Simulation summary

Calculations on a PtGe₂(111) slab (space group Fm3̄m, #225) (10.4 Å film) with DFT-PBEsol yield a work function of 4.39 eV.
With DFT-r2SCAN, we obtain for a Rh₂B(010) slab (space group Pnma, #62) (5.7 Å film) a work function of 4.91 eV.
With HSEsol, we obtain for a LaSnO(100) slab (space group P4/nmm, #129) (8.1 Å film) a work function of 1.97 eV.
With DFT-HSE06, we obtain for a La₄YGa₅(110) slab (space group P4/mmm, #123) (5.2 Å film) a work function of 2.87 eV.
With DFT-PBEsol, we obtain for a PuRu₂Si₂(100) slab (space group I4/mmm, #139) (8.2 Å film) a work function of 4.41 eV.
Calculations on a Cr₈Ru₅(101̄1) slab (space group R3̄m, #166) (11.8 Å film) with mBEEF yield a work function of 4.42 eV.
With DFT (LDA), we obtain for an alpha-rhombohedral B(101̄1) slab (8.0 Å film) a work function of 4.97 eV. In experiments on B (phase not stated), the work function is 4.45 eV (relatively uncertain, thermionic emission).
Calculations on a (100) film of CaPd4In2 (about 8 Å thick (on the ordered crystal's own axes), with Pb for the outermost In) with DFT (LDA) yield a work function of 4.34 eV.
Calculations on a V₂ZnN(101̄0) slab (space group P6₃/mmc, #194) (5.0 Å film) with AM05 yield a work function of 3.22 eV.
Calculations on a V₂Al₃(001) slab (space group P4₁32, #213) (11.6 Å film) with DFT-PBEsol yield a work function of 4.24 eV.
With DFT-PBEsol, we obtain for a FeCo₂Ni₂(110) slab (space group I4mm, #107) (5.2 Å film) a work function of 4.88 eV.
With WC, we obtain for a MoCoNi₂(100) slab (space group I4/mmm, #139) (8.7 Å film) a work function of 4.80 eV.